Calculated properties

We ran PET-OMAD-S (machine-learned potential) on a neutral ruthenium-on-vanadium antisite (Ru_V) (site 2 of 2) in V2Ru5Ir (Amm2) (32-atom supercell, referenced to the pure elements) and found that its ΔE_f is 0.54 eV.
When a neutral vacancy on the molybdenum sublattice (V_Mo) in Mo3S3Br (R-3) (28-atom supercell, referenced to the pure elements) is calculated with DFT-r2SCAN, the ΔE_f is 2.23 eV.
When a neutral silicon-on-gallium antisite (Si_Ga) in SrCaGaSi (Amm2) (28-atom supercell, referenced to the pure elements) is calculated with DFT-HSE06 (remark: doubtful: it includes the strain energy of another functional's geometry), the ΔE_f is -0.06 eV.
When a neutral vacancy on the phosphorus sublattice (V_P) (site 1 of 6) in ordered In0.375Al0.625P0.75Sb0.25 (Cm) (48-atom supercell, referenced to the pure elements) is calculated with DFT-HSE06 (remark: doubtful: it includes the strain energy of another functional's geometry), the ΔE_f is 4.52 eV.
When neutral interstitial oxygen (O_i) in NaBaZrNbO6 (F-43m) (30-atom supercell, referenced to the pure elements) is calculated with DFT-r2SCAN, the ΔE_f is 2.72 eV.
When a neutral vacancy on the palladium sublattice (V_Pd) (site 1 of 4) in Mg2TaPd9 (P4/mmm) (24-atom supercell, referenced to the pure elements) is calculated with DFT-PBEsol, the ΔE_f is 2.12 eV.
We ran DFT-HSE06 on a neutral vacancy on the palladium sublattice (V_Pd) in Ba2YPdO6 (Fm-3m) (40-atom supercell, referenced to the pure elements) (remark: doubtful: it includes the strain energy of another functional's geometry) and found that its ΔE_f is 11.11 eV.
We ran DFT-PBEsol on neutral interstitial scandium (Sc_i) in Sc2ZrS3 (P63/mmc) (36-atom supercell, referenced to the pure elements) and found that its ΔE_f is 3.87 eV.